DFT results

MnCo2Al (Fm-3m); DFT-PBEsol; cell parameter a 5.625 Å; ρ 7.457 g cm⁻³; average distance from each atom to its closest neighbor 2.436 Å; shortest interatomic distance 2.436 Å; vs measured: a = 5.756 Å (L2_1)
NbTi2CN2 (I4/mmm), neutral native C interstitial, periodic cell with 30 atoms; OFR2; electronic density of states near the Fermi level (within about 0.4 eV) 0.357 states/eV per atom
GaNi8Pt2 (C2/m); DFT-PBEsol; net spin moment 0.31 μB/atom
In3GaSe4 (Pm), sheet, 2 layers; HSE06@PBE; theoretical smallest direct gap 1.756 eV
MoNb2Ta5C8 (C2/m); DFT (r2SCAN); cell parameter a 10.91 Å; lattice constant b 6.301 Å; unit cell dimension c 6.303 Å
chalcopyrite CdSnAs2 (I-42d), Cu substituting for Sn, 1 in 8; DFT (r2SCAN); substitution energy E_sub 1.87 eV
Ga3InP2Sb2 (C2); DFT (r2SCAN); cell parameter a 13.05 Å; lattice constant b 5.903 Å; unit cell dimension c 5.913 Å; ρ 5.122 g cm⁻³; average distance from each atom to its closest neighbor 2.469 Å; cell angle beta (conventional cell) 116.3 deg
Al4IrYSi2 (P4/mmm), substitutional Ge impurity at the Al site, sublattice concentration 1/16; DFT-PBEsol; substitution energy E_sub 0.82 eV
Ni4CoSc5 (P4/mmm), (110) surface, 6.6 Å thick film; DFT (r2SCAN); net spin moment 0.05 μB/atom
Zr8N2O3 (C2/m), (110) surface, 11.0 Å thick film; HSE03; work function φ 3.09 eV
Ca3Ir2Ge4 (C2/m), (010) surface, 8.6 Å film; optB88-vdW; work function φ 4.20 eV
AlGa3In4As8 (Pm), neutral missing As atom (site 7 of 8), periodic cell with 32 atoms; hybrid DFT (HSE06) (remark: doubtful); theoretical largest gap near E_F 0.550 eV
Ga2PdPtLa (P4/nmm), (100) surface, 4.3 Å thick film; hybrid DFT (HSE06) (remark: doubtful: it includes the strain energy of another functional's geometry); γ_surf 1.16 J/m2
GaIn3P3Sb (Amm2); PET-OMat-S (machine-learned potential) (remark: without LO-TO splitting); maximum zone-center phonon frequency (no LO-TO splitting) 306 cm⁻¹
Fe4RuV5 (P4/mmm); DFT-PBEsol; cell parameter a 2.879 Å; unit cell dimension c 14.24 Å; ρ 8.145 g cm⁻³; average distance from each atom to its closest neighbor 2.469 Å; shortest interatomic distance 2.448 Å
W, substitutional Pt impurity, sublattice concentration 1/32; DFT (LDA); electronic density of states near the Fermi level (within about 0.4 eV) 0.538 states/eV per atom
AgGa2Se4 (I-4); DFT-PBEsol; cell parameter a 5.561 Å; unit cell dimension c 10.87 Å
Sn4Pt2Mn (R-3m), (10-11) surface, 11.1 Å thick film; DFT-PBEsol (remark: doubtful); spin polarization around the Fermi energy -21.14 %
Cs2NiPo2 (Immm), (100) surface, 7.9 Å film; hybrid DFT (HSE06); theoretical smallest direct gap 0.876 eV
BiPbK (P63mc); DFT-PBEsol (remark: doubtful: the gap is so narrow that the bands may be crossed or inverted); theoretical smallest direct gap 0.439 eV
Cd2GePbAs4 (Fmm2); DFT (r2SCAN); atomic volume 27.6 Å³ per atom
Rh5ZrSi (P4/mmm), neutral Rh-on-Si antisite, periodic cell with 28 atoms; DFT-PBEsol; electronic density of states near the Fermi level (within about 0.4 eV) 0.991 states/eV per atom
NdTe3 (Cmcm); HISS; theoretical band-gap energy 0.00 eV
Ti4RuCoCu2 (P4mm); PET-OMat-S (machine-learned potential) (remark: without LO-TO splitting); maximum zone-center phonon frequency (no LO-TO splitting) 311 cm⁻¹